crystal; space group; method; net spin moment [μ_B/atom]
Ti3Fe9Si4; P4/mmm, #123; r2SCAN; 0.25
Rb2CrH4; P4/mmm; r2SCAN; 0.00
Mg2CrAsSe; P4/nmm; r2SCAN+rVV10; 0.00
LaMgSb; I4/mmm; r2SCAN; 0.00